Simulation summary

* TiOCl₂ (titanium dichloride oxide) [Imm2]: r²SCAN+D4 crystallographic density D_x 2.84 g/cc, decomposition energy (negative if stable) 96 meV atom⁻¹; vs experiment: TiOCl2 (cubic): density 2.45 g/cm³ (powder)
* Ag1 Li2 Sn1 [F4̄3m]: DFT-r2SCAN crystallographic density D_x 5.70 g/cc, decomposition energy (negative if stable) -28 meV atom⁻¹, cohesive energy E_c 2.69 eV atom⁻¹, density of states at the Fermi energy 0.26 per eV per atom
* Mg3AsCl3 [Pm-3m]: r²SCAN+rVV10 crystallographic density D_x 2.90 g/cc, decomposition energy (negative if stable) 54 meV atom⁻¹, cohesive energy E_c 3.43 eV atom⁻¹
* Bi1 Cu2 S4 Y1 [P2/m]: DFT-r2SCAN crystallographic density D_x 5.37 g/cc, decomposition energy (negative if stable) 34 meV atom⁻¹, cohesive energy E_c 4.20 eV atom⁻¹
* EuTe₂ (europium ditelluride) [I4/mmm]: r²SCAN+rVV10 crystallographic density D_x 7.25 g/cc, decomposition energy (negative if stable) 12 meV atom⁻¹, cohesive energy E_c 3.80 eV atom⁻¹, density of states at the Fermi energy 0.97 per eV per atom
* Ca1 I1 O2 Sb1 [I4mm]: DFT-r2SCAN crystallographic density D_x 5.16 g/cc, decomposition energy (negative if stable) 39 meV atom⁻¹, cohesive energy E_c 4.30 eV atom⁻¹
* B4 C4 Mo2 Ta5 [Immm]: DFT-PBEsol crystallographic density D_x 12.67 g/cc, density of states at the Fermi energy 0.30 per eV per atom
* Mg1 Pb1 Se2 [Pmn2₁]: rev-vdW-DF2 crystallographic density D_x 6.36 g/cc
* Al1 Y1 Zn1 [P6₃mc]: DFT-r2SCAN crystallographic density D_x 4.87 g/cc, decomposition energy (negative if stable) -14 meV atom⁻¹, cohesive energy E_c 3.59 eV atom⁻¹, density of states at the Fermi energy 0.15 per eV per atom
* Rb2LiCuI4 [I-42m]: DFT-r2SCAN crystallographic density D_x 4.37 g/cc, decomposition energy (negative if stable) 47 meV atom⁻¹, cohesive energy E_c 2.72 eV atom⁻¹
* Ge3 Lu1 O9 Rb3 [C222₁]: DFT-r2SCAN crystallographic density D_x 4.40 g/cc, decomposition energy (negative if stable) 17 meV atom⁻¹, cohesive energy E_c 4.94 eV atom⁻¹
* Nb3Re [Immm]: DFT-PBEsol crystallographic density D_x 11.62 g/cc, density of states at the Fermi energy 0.55 per eV per atom